Crystal  Symmetry  System  Functional  Remark  Result
amorphous In-Ga-Zn-O (In:Ga:Zn = 10:1:1)  -  In atom (with a share of the trapped electrons; neighbours O at 2.15, 2.16 and 2.24 Å; nearest metal In at 2.85 Å; 2.09 Å from the defect) at an O vacancy holding one H (charge -1; as H on metal; the missing O was bonded to 3 In and 1 Zn; nearest metals In at 2.1 Å, In at 2.1 Å, Zn at 2.2 Å, In at 2.6 Å and Zn at 3.7 Å)  r2SCAN  a learned potential made the glass; it may ionize in a larger cell; metals trap two of the electrons, and in HSE06 such forms are almost never as stable as charge +1  increase in s-electron count within the atomic sphere relative to the same atom without the defect 0.20
amorphous SiO2 with 4.1 OH/nm²  -  reaction O-H* + O-SnCl3* → (O)2SnCl2* + HCl (later ligand exchange; following O-H* + SnCl4 → O-SnCl3* + HCl; the grafted Sn is bonded to one O and one OH of the surface), 1.45 nm² cell  transition-state theory on ωB97M-V//r2SCAN+rVV10  r2SCAN+rVV10 missed its lab check on barriers; one patch of a glass that a learned potential made  log10 of the rate constant in s⁻¹ at 100 °C -0.6; log10 of the rate constant in s⁻¹ at 200 °C 2.1; log10 of the rate constant in s⁻¹ at 300 °C 3.9; log10 of the rate constant in s⁻¹ at 400 °C 5.1
zircon-type HfSiO4  -  complex of oxygen-site fluorine and silicon-site aluminum (FO–AlSi), charge 0  r2SCAN  such values missed their lab check, which had only other elements; the frozen core may make Hf's shifts 10 to 20% too large  Hf 4f EB(defective) − EB(pristine) in the initial-state picture for an atom 2.7 Å from the defect centre 0.07 eV; Hf 4f EB(defective) − EB(pristine) in the initial-state picture for an atom 3.0 Å from the defect centre 0.26 eV; Hf 4f EB(defective) − EB(pristine) in the initial-state picture for an atom 3.5 Å from the defect centre -0.22 eV; initial-state Hf 4f core-level binding-energy shift relative to the perfect crystal, averaged over 2 atoms 3.9 Å from the defect center -0.23 eV
amorphous form of InGaZnO4  -  O atom (bonded to 3 In and 1 Zn; 3.41 Å from the defect) at an O vacancy with one H 2.1 Å away (charge -1; as H on metal; the missing O was bonded to 1 Ga and 2 Zn; the metals nearest to the vacant site are Zn at 1.4 Å, Ga at 1.6 Å, Zn at 2.8 Å, Zn at 3.4 Å and Zn at 3.6 Å)  LAK on r2SCAN geometries  such values missed their lab check; a learned potential made the glass; metals trap two of the electrons, and in HSE06 such forms are almost never as stable as charge +1  C_Q(¹⁷O) 2.09 MHz
amorphous gallium-zinc oxide (5:1 Ga:Zn)  -  O atom (bonded to 3 Ga; 3.70 Å from the defect) at interstitial H (charge +1; as a hydroxyl; nearest metals Ga at 2.4 Å, Ga at 2.5 Å, Ga at 2.5 Å, Zn at 3.0 Å and Ga at 3.1 Å)  r2SCAN  such values missed their lab check; a learned potential made the glass  C_Q(¹⁷O) 6.01 MHz; EFG asymmetry parameter η 0.38
Cl on N's site beside a vacancy of N in free-standing monolayer h-BN  -  -  HSE06  -  preferred charge state when the Fermi level lies at the middle of the band gap 0.00 e; maximum stable defect charge q_max 1 e; smallest stable q (signed) -1 e
rutile-phase TiO2 containing 2 Al in place of Ti and 1 vacant O site per 8 formula units  -  lowest arrangement found, (110) film strained 50% of the way to the lattice of MoO2, space group Cm  r2SCAN+rVV10  not checked against measurements; the film keeps a shear from its dopants' order  in-plane strain imposed via the basal lattice parameter (positive = tensile) 3.47 %; in-plane epitaxial strain applied through c (positive for tension) -2.93 %
reaction Rh(hfac)(CO)2* + O* → Rh(hfac)(CO)* + CO2* on Rh(211) precovered with 5.6 O per nm²  -  1.78 nm² cell, hfac: hexafluoroacetylacetonate  r2SCAN+rVV10//rev-vdW-DF2  the same calculation in rev-vdW-DF2 missed its lab check on clean surfaces' barriers; the barrier may be too high, as the path starts above the reactants' lowest state; the clean surface's value is doubtful; the barrier may be too low, as DFT didn't follow the whole path; the slab's lower magnetic state isn't used; it binds differently on the clean surface; the clean surface's cell may differ in width  ΔETS relative to the clean surface (gas-phase reference for both) 2.74 eV
baddeleyite (ZrO2)  -  complex of oxygen-site chlorine and zirconium-site aluminum (ClO–AlZr), charge -1, spin 1/2, on the O site with 3 Zr at a mean 2.09 Å, about C1 symmetry, nucleus: Zr with 7 O at 2.05 to 2.31 Å, 5.65 Å from the atom with the most spin  PBEsol on HSE06 geometries  hardly checked against measurements for such a metal; much of the isotropic part may be the PAW potential's error; the isotropic part is numerically unsure by about 3 MHz; the orbital term is left out, and may be large; the isotropic part lacks core polarization  ⁹¹Zr isotropic hyperfine coupling constant -6.91 MHz
NH/TiN(111) (1 ML, bulk-continuation N sites)  -  surface N atom (bonded to 3 Ti, and to Si of the adsorbate; 0.1 Å above the adsorbate-free surface's top heavy atom) beside the adsorbed product of the step N-H* + SiH2(NEt2)2 → N-SiH2(NEt2)* + HNEt2, coverage 1.08 per nm²  PBEsol ΔSCF on r2SCAN+rVV10 geometries  its lab check passed, but had no case like this; an idealized termination; the product may have lower forms  N 1s BE (vs. EF, one-point calibration to experiment) 396.59 eV; binding energy offset of the nitrogen 1s photoemission peak from the substrate's own peak -0.84 eV
reaction Ru(acac)2(CO)2* + O* → Ru(CH3C(O)CHC(CH2)O)(acac)(CO)2* + OH* on Ru(0001) precovered with 5.0 O per nm²  -  1.59 nm² cell, acac: acetylacetonate  r2SCAN+rVV10//rev-vdW-DF2  the same calculation in rev-vdW-DF2 missed its lab check on clean surfaces' barriers; the clean surface's cell may differ in width  ΔETS relative to the clean surface (gas-phase reference for both) 0.73 eV
gaseous RuCl2(NH2)  -  name: amidodichlororuthenium  binary-encounter-Bethe (BEB) theory on G0W0 levels//ωB97X-D3(BJ)  not checked against measurements  10 eV total electron ionisation (EI) cross-section 0.167 Å²; 12 eV total electron ionisation (EI) cross-section 0.884 Å²; 15 eV total electron ionisation (EI) cross-section 3.21 Å²; 20 eV total electron ionisation (EI) cross-section 6.87 Å²; 30 eV total electron ionisation (EI) cross-section 11.6 Å²; 50 eV total electron ionisation (EI) cross-section 15.2 Å²
amorphous Si3N4 with 4.3 NH2 and 4.3 NH per nm²  -  etch step (*N)SiF3 + HF(g) + HF(g) → *NH + HF(g) + SiF4(g) (HF breaking the last Si-N back bond, with a second HF as the proton's relay; once the site has reacted with 2 HF), at a site where one Si atom starts bonded to F at 1.58, F at 1.58, F at 1.58, N at 1.67 Å, 1.16 nm² cell  r2SCAN+rVV10  its edge-sharing tetrahedra may be unusually reactive; one patch of a glass that a learned potential made; one site of one small amorphous model; the surface is metastable, as it has a lower form  ΔE_ZPE for the reaction, from isolated reactants to isolated products 0.08 eV
Nb2N  P-31m, no. 162  Zn dissolved, rich limits set by the pure elements or spontaneous vacancies, ignoring other compounds  PBEsol on r2SCAN geometries  not checked against measurements  activation energy for interstitial diffusion at equilibrium under Nb-rich conditions, referenced to the most stable site 3.68 eV; activation energy for interstitial diffusion at equilibrium under N-rich conditions, referenced to the most stable site 5.29 eV
hydroxylated anatase TiO2(001) slab with 4.7 terminally bound OH per nm² of surface  -  surface O atom (bonded to H and Ti, and to Ti of the adsorbate; 0.4 Å above the adsorbate-free surface's top heavy atom) beside the adsorbed product of the step O-Ti(OMe)3* + H2O → O-Ti(OH)(OMe)2* + MeOH (earlier: Ti(OMe)4 monomer binds at O-H and loses OMe as MeOH), coverage 0.78 per nm²  r2SCAN on r2SCAN+rVV10 geometries  the real surface's full reconstruction is left out; the product may have lower forms  O Bader charge (ground state) -1.26 e; Q_Bader of O (final state, incl. core-hole charge) -0.78 e
amorphous In-Ga-Zn-O (In:Ga:Zn = 3:2:1)  -  O atom (of a hydroxyl; neighbours Zn at 1.97 Å (which has 5 O), Zn at 2.16 Å (4 O), In at 2.22 Å (6 O); H at 0.984 Å; 0.98 Å from the defect) at interstitial H (charge +1; as a hydroxyl; nearest metals Zn at 2.4 Å, In at 2.5 Å, Zn at 2.5 Å, Ga at 2.6 Å and Zn at 2.7 Å)  LAK with a full core hole on r2SCAN geometries  such values missed their lab check; a learned potential made the glass  chemical shift of the O K absorption edge onset vs. the same atom with the defect absent 2.29 eV; shift of the intensity-weighted mean energy of the O K-edge absorption vs. the same atom with the defect absent 0.94 eV
amorphous indium-gallium oxide (1:5 In:Ga)  -  O atom (bonded to 1 In and 2 Ga; 3.29 Å from the defect) at an O vacancy holding one H (charge +1; as H on metal; the missing O was bonded to 1 In and 2 Ga; nearest metals Ga at 1.7 Å, Ga at 1.8 Å, In at 2.6 Å, Ga at 3.3 Å and In at 3.7 Å)  r2SCAN  such values missed their lab check; a learned potential made the glass  C_Q(¹⁷O) 6.15 MHz; EFG asymmetry parameter η 0.41
zircon (ZrSiO4)  -  palladium interstitial (Pd_i)  r2SCAN with HSE06 band edges  a lower state may be missing; less sure for a partly filled d or f shell; a charge may not be stable; the carriers may be the host's own; the host's gap may be too narrow  (2-/3-) triple acceptor level above the valence band 6.37 eV; (2-/3-) triple acceptor level below the conduction band 0.07 eV
Mo at the Σ7 (321)[-111] symmetric tilt grain boundary in fcc Ir  -  substituting for Ir 2.0 Å from the boundary plane, one solute atom per 0.83 nm²  r2SCAN  this method missed its lab check  segregation energy from substitutional solution in bulk iridium (negative when the solute is bound) -0.01 eV
surface reaction AlH3Br* → AlH3* + Br* on aluminum-terminated D023-ZrAl3(110)  -  -  optB88-vdW//rev-vdW-DF2  this method puts whole depositions too far uphill  reaction energy with each species adsorbed separately -0.37 eV
CrF3(01-12), fivefold site  -  reaction Cr(hfac)* + F* + Hhfac(g) → Cr(hfac)2* + HF(g) at a top Cr atom (originally bonded to 5 F), 1.27 nm² cell  ωB97M-V//r2SCAN+rVV10  not checked against measurements; a state may be metastable  reaction energy of ligand uptake 0.21 eV
BaTiO3 (perovskite, 8 f.u. cell, 4 La in place of Ba, 4 Sc in place of Ti)  -  one quasi-random cell, stress-free, space group Cc, pseudocubic axes a ≤ b ≤ c  PBEsol on r2SCAN+rVV10 geometries  not checked against measurements  average Born effective charge of Ba along the a axis 2.81 e; average Born dynamical charge of Ba along b 2.81 e; mean cc component of the Born effective charge tensor of Ba 2.80 e; average Born effective charge of La along the a axis 4.15 e; average Born dynamical charge of La along b 4.15 e; mean cc component of the Born effective charge tensor of La 4.41 e
gas-phase dissociation LaCp2H → LaCpH + Cp  -  -  PBE0-D3(BJ)//ωB97X-D3(BJ)  not checked against measurements  BDE(0 K) 4.22 eV
a shorted capacitor of polar (Pca21) HfO2 (001) between Mo(110) electrodes  -  8 cation planes thick, bcc Mo strained to fit the film, abrupt single-domain model, polarization counted from cubic fluorite, with 1/2 N added for each outermost cation at its top interface  TASK on r2SCAN+rVV10 geometries  not checked against measurements; such voltages were far off in lab checks, mostly with the wrong sign  built-in potential difference at zero D field (electron SBH, top minus bottom) -0.22 V
NbSi2  P6222, no. 180  diffusion of interstitial oxygen  r2SCAN+rVV10 on rescaled r2SCAN geometries  not checked against measurements; reaching this path from the most stable site may cost more  migration energy Em within the (001) plane excluding ZPE 0.55 eV; ZPE-corrected (001) in-plane migration barrier (ZPE from r2SCAN) 0.53 eV
fluorinated wurtzite ZnO(10-10) (F coverage 11.9 nm⁻²)  -  surface O atom (bonded to 4 Zn; 1.7 Å below the adsorbate-free surface's top heavy atom) beside reacted XeF2 (split into FXe (on O) and F (on Zn)), coverage 0.75 per nm²  r2SCAN on r2SCAN+rVV10 geometries  the surface is metastable, as it has a lower form; other products may be lower  O Bader charge (ground state) -1.23 e; Q_Bader of O (final state, incl. core-hole charge) -0.78 e
SiF3-Si(OH)3(aq)  -  before any attack on the bond shown by the dash  ωB97M-V/SMD//B3LYP-D4  -  bond order (Wiberg) of the Si–Si linkage to the departing fragment 0.81; intrinsic atomic orbital partial charge on the central silicon atom 1.60 e; IAO charge q(Si) of the leaving atom 1.54 e; energy of the highest occupied molecular orbital -11.007 eV; E(LUMO) (may correspond to a diffuse state) 0.698 eV
baddeleyite-type HfO2  -  complex of hafnium-site silicon and hafnium-site niobium (SiHf–NbHf), charge -1, spin 1, about C1 symmetry, nucleus: Hf with 7 O at 2.04 to 2.26 Å, 3.57 Å from the atom with the most spin  PBEsol on HSE06 geometries  -  Voronoi atomic spin population ρ 0.008 electrons
H-terminated Si(111) (one H per surface Si) after addition of 0.9 HCl per nm²  -  recoil ejection of H from the surface, kick along the outward normal to the H atom, which has 1 H-Si bond to the surface and is outermost, 1.15 nm² cell at 0 K  r2SCAN  Bader's method divides the host's own bonds unreliably  average Bader charge on the bonded Si neighbours prior to recoil 0.62 e
amorphous In-Zn oxide (In:Zn = 1:5)  -  O atom (bonded to 1 In and 3 Zn; 3.65 Å from the defect) at interstitial H (charge -1; as H on metal; nearest metals Zn at 1.7 Å, Zn at 1.7 Å, Zn at 2.9 Å, Zn at 3.1 Å and Zn at 3.2 Å)  r2SCAN  such values missed their lab check; a learned potential made the glass; usually not the lowest form at this charge  C_Q(¹⁷O) -2.67 MHz; EFG asymmetry parameter η 0.07
TiSi2  Fddd, no. 70  unsupported (010) film with a thickness of 0.62 nm, made, with a the shortest axis and c the longest, 9 atomic layers, both faces Si-terminated and cut 0.72 Å above the next Ti layer, with 4.9 H atoms/nm² adsorbed in an ordered layer on the top face  r2SCAN  not checked against measurements  energy of adsorption per hydrogen atom from 1/2 H2, negative when bound, neglecting zero-point vibrations -0.41 eV
amorphous gallium-zinc oxide (2:1 Ga:Zn)  -  O atom (bonded to 2 Ga and 1 Zn; 3.01 Å from the defect) (the higher in coupling of 2 such) at an O vacancy holding one H (charge +1; as H on metal; the missing O was bonded to 2 Ga and 1 Zn; nearest metals Ga at 1.7 Å, Zn at 3.0 Å, Ga at 3.0 Å, Ga at 3.2 Å and Ga at 3.5 Å)  r2SCAN  such values missed their lab check; a learned potential made the glass; includes a lasting rearrangement of the glass  C_Q(¹⁷O) 5.22 MHz; EFG asymmetry parameter η 0.81